Calculated properties

[DFT (PBEsol)] aluminum nitride in No. 186, wurtzite, uniaxial tension along [101̄1], all other stress components relaxed (remark: the same calculation in r2SCAN missed its lab check): ideal tensile strength (ITS, first local maximum in true stress) = 43.6 GPa
[r2SCAN meta-GGA] Σ9 (114)[11̄0] symmetric tilt bicrystal of bcc Mo with interstitial B at the grain boundary, 36-site bicrystal (narrowest width 4.5 Å, GBs 14 Å apart) with one B per 0.21 nm² of GB, stretched normal to the GB plane at 0 K with the lateral cell vectors frozen (remark: not checked against measurements; usually a few % past an instability): ideal strength in tension, taken as the highest normal stress = 40.4 GPa
[r²SCAN+rVV10] boron nitride in No. 194, layered hexagonal structure, in tension along [0001], other stresses relaxed (remark: this method missed its lab check): ideal tensile strength (ITS, first local maximum in true stress) = 2.20 GPa, ideal strength to Young's modulus ratio = 0.059
[r2SCAN meta-GGA] carbon in No. 227, under uniaxial tension along [211], all other stress components relaxed (remark: this method missed its lab check): ideal tensile strength (ITS, first local maximum in true stress) = 92.7 GPa, ideal strength to Young's modulus ratio = 0.078
[RPBE] tungsten in No. 229, stretched along [111] with all other stress components relaxed to a constant 8 GPa hydrostatic pressure, stress and strain in excess of their hydrostatic values (remark: not checked against measurements): ideal tensile strength (ITS, first local maximum in true stress) = 42.5 GPa, engineering strain corresponding to the ideal tensile strength = 25 %
[r2SCAN meta-GGA] cobalt disilicide in No. 225, cubic fluorite, constant equitriaxial tension of 2 GPa plus stretching along [100], other σ components relaxed, Δσ and Δε taken from the equitriaxial state (remark: not checked against measurements; run without spin, though a magnetic state lies lower at the highest stress; in r2SCAN an instability sets in before the peak): ideal tensile strength (ITS, first local maximum in true stress) = 40.5 GPa, engineering strain corresponding to the ideal tensile strength = 55 %
[r2SCAN meta-GGA] copper in No. 225, stretched along [100] with all other stress components relaxed to a constant 4 GPa hydrostatic pressure, stress and strain in excess of their hydrostatic values (remark: not checked against measurements; in r2SCAN an instability sets in before the peak): ideal tensile strength (ITS, first local maximum in true stress) = 31.9 GPa, engineering strain corresponding to the ideal tensile strength = 37.5 %
[DFT (PBEsol)] silicon carbide in No. 186, 4H phase, stretched in the [0001] direction, transverse and shear stresses relaxed (remark: the same calculation in r2SCAN missed its lab check): ideal tensile strength (ITS, first local maximum in true stress) = 48.2 GPa
[HSE06 on r²SCAN geometries] gallium arsenide in No. 216, ordered alloy formed by replacing 1 out of every 8 Ga atoms with Be, neutral Ga₇BeAs₈ supercell, space group F4̄3m, uniaxial tension along [111], all other stress components relaxed (remark: not checked against measurements; a rough estimate, from a coarse k-mesh; earlier instabilities weren't tested): ideal tensile strength estimated at the r2SCAN peak strain = 12.5 GPa
[r2SCAN meta-GGA] silicon in No. 227, ordered alloy formed by replacing 1 out of every 2 Si atoms with Ge, neutral SiGe supercell, space group F4̄3m, uniaxial tension along [111], all other stress components relaxed (remark: not checked against measurements; earlier instabilities weren't tested): ideal tensile strength (ITS, first local maximum in true stress) = 17.9 GPa, engineering strain corresponding to the ideal tensile strength = 17.5 %, relative change in ideal tensile strength (ITS) compared with the undoped material = -16.1 %
[RPBE] molybdenum disilicide in No. 139, C11b structure, uniaxial tension along [100], all other stress components relaxed (remark: the same calculation in r2SCAN missed its lab check; in r2SCAN an instability sets in before the peak): ideal tensile strength (ITS, first local maximum in true stress) = 34.2 GPa
[RPBE] InAs in F-43m, in tension along [100], other stresses relaxed (remark: the same calculation in r2SCAN missed its lab check): ideal tensile strength (ITS, first local maximum in true stress) = 11.7 GPa
[r2SCAN meta-GGA] ruthenium in No. 194, under uniaxial tension along [21̄1̄0], all other stress components relaxed (remark: this method missed its lab check): ideal tensile strength (ITS, first local maximum in true stress) = 30.9 GPa, ideal strength to Young's modulus ratio = 0.060
[DFT (PBEsol)] Al in Fm-3m, under a constant hydrostatic pressure of 4 GPa, in tension along [111], other stresses relaxed, stress and strain counted from the hydrostatic state (remark: not checked against measurements; in r2SCAN an instability sets in before the peak): ideal tensile strength (ITS, first local maximum in true stress) = 15.8 GPa, engineering strain corresponding to the ideal tensile strength = 35 %
[HSE06 on r²SCAN geometries] alumina in No. 167, corundum lattice, stretched along [21̄1̄0] with full lateral and shear relaxation (remark: the same calculation in r2SCAN missed its lab check; in r2SCAN an instability sets in before the peak): ideal tensile strength estimated at the r2SCAN peak strain = 41.0 GPa
[HSE06 on r²SCAN geometries] indium phosphide in No. 216, under uniaxial tension along [211], all other stress components relaxed (remark: the same calculation in r2SCAN missed its lab check): ideal tensile strength estimated at the r2SCAN peak strain = 13.0 GPa